Computed values

Ga6Sb5N (P31m) / PBEsol / computed bandgap: 0.00 eV
fluorite-type cobalt disilicide (#225), (110) plane strained biaxially by +3%, remaining dimensions unchanged / PBEsol / ρ(300 K): 11.7 micro-ohm cm [observed: unstrained CoSi2 (Fm-3m): resistivity 17.2 μΩ cm (single crystal, 298 K, high residual resistivity from defects)]